Calculated properties

With rev-vdW-DF2, we obtain for the Ta(NH2)(HF)F4 adsorbate on an ε-TaN(10-11) slab with N termination (remark: some starts fell apart, so it may be short-lived) a closest Ta(ads)–N(surf) contact of 2.29 Å, a minimum Ta-Ta bond length between adsorbate and surface of 2.96 Å, a closest F(ads)–Ta(surf) contact of 2.05 Å, a closest N(ads)–Ta(surf) contact of 2.14 Å, a maximum Ta-F bond length within the adsorbate of 2.40 Å and an intra-adsorbate Ta–N bond length of 2.25 Å.